First-principles data

## HfP2S6 in No. 43, biaxially strained by +0.5% in the (001) plane
r2SCAN results
remark: doubtful
electron effective mass m*: 1.80 m_0

## Si2GeN4 in No. 11, biaxially strained by +2.4% in the (100) plane
GFN1-xTB (tight binding) results
electron effective mass m*: 0.87 m_0

## ordered AlSe0.5S0.5 in No. 187
LDA results
electron effective mass m*: 0.79 m_0

## GeSi3O8 in Pmmm, +0.8% biaxial strain in the (001) plane
GLLB-SC results
electron effective mass m*: 0.46 m_0

## SnSi2O6 in No. 21
r2SCAN results
electron effective mass m*: 0.62 m_0

## SnGe4SeTe4 in Cm, -1% biaxial strain in the (100) plane
SCAN results
electron effective mass m*: 0.26 m_0

## TiO2 in P42/mnm, on the lattice of SnO2
r2SCAN results
remark: doubtful
electron effective mass m*: 1.13 m_0
experiment: unstrained TiO2 (anatase, I41/amd): electron mass = 1 m_e (approximate)

## W2Mo2Te5SSe2 in Cm
rVV10 results
remark: doubtful
electron effective mass m*: 0.56 m_0